Computed values

Q: What does r2SCAN+rVV10 give for As1 Mn3 (Cmcm)?
A: The formation energy is -0.29 eV/atom.

Task: estimate the r2SCAN+U result for Al1 Ca2 Co1 O5 (Ima2).
Answer: formation energy -2.75 eV/atom

Task: estimate the r2SCAN meta-GGA result for Nb3Cr2In (P-1).
Answer: formation energy 0.06 eV/atom

Task: estimate the r2SCAN meta-GGA result for CuAlS2 (Pmc21).
Answer: formation energy -0.96 eV/atom

Task: estimate the r2SCAN meta-GGA result for As2 Au2 Ba1 O8 (P-1).
Answer: formation energy -1.31 eV/atom

Task: estimate the HSE06 hybrid DFT result for O24 Tc5 V5 (P1).
Answer: formation energy -1.88 eV/atom

Task: estimate the r2SCAN+U result for Ba1 Fe2 O6 Ti1 (C2/m).
Answer: formation energy -2.51 eV/atom

Task: estimate the r2SCAN meta-GGA result for K6MnGa3O8(OH)4F2 (P1).
Answer: formation energy -1.83 eV/atom

Q: What does r2SCAN meta-GGA give for As1 Ba1 N1 Sn2 (P-1)?
A: The formation energy is -0.49 eV/atom.

Q: What does r2SCAN meta-GGA give for Ca1 Si2 Sr4 (Pnma) (no spin)?
A: The formation energy is -0.23 eV/atom.

Q: What does r2SCAN+rVV10 give for Au2 Co1 Te5 (C2/c)?
A: The formation energy is -0.10 eV/atom.

Q: What does r2SCAN+rVV10 give for Bi6 Cl6 Ni1 O12 Sr5 (Amm2)?
A: The formation energy is -2.12 eV/atom.

Task: estimate the r2SCAN meta-GGA result for Ga2 O5 Zn2 (R3m).
Answer: formation energy -1.83 eV/atom

Q: What does r2SCAN meta-GGA give for Be1 C1 N2 (P2_1/c)?
A: The formation energy is -0.59 eV/atom.

Task: estimate the r2SCAN meta-GGA result for Mn3 Sc1 Si1 (Pnma).
Answer: formation energy -0.37 eV/atom

Task: estimate the r2SCAN+U result for Co1 F6 Pd2 (P4_2/mnm).
Answer: formation energy -1.73 eV/atom

Task: estimate the r2SCAN+rVV10 result for Sr2SeI2 (R-3m).
Answer: formation energy -2.10 eV/atom

Task: estimate the HSE06 hybrid DFT result for B2 Fe1 O6 V1 (R-3).
Answer: formation energy -2.40 eV/atom

Q: What does r2SCAN+rVV10 give for Bi4 Se5 (P2_1/m)?
A: The formation energy is -0.40 eV/atom.

Task: estimate the r2SCAN meta-GGA result for Cu1 Ga3 O5 (P2_1/m).
Answer: formation energy -1.81 eV/atom

Q: What does r2SCAN+rVV10 give for Hf2 In2 P2 Se12 (P-1)?
A: The formation energy is -0.69 eV/atom.

Q: What does r2SCAN meta-GGA give for I6 Sr2 Zn1 (Pc)?
A: The formation energy is -1.47 eV/atom.

Q: What does r2SCAN meta-GGA give for In2 Mo1 O5 (Cc)?
A: The formation energy is -1.85 eV/atom.

Q: What does r2SCAN meta-GGA give for Ta4N (C2/m)?
A: The formation energy is -0.63 eV/atom.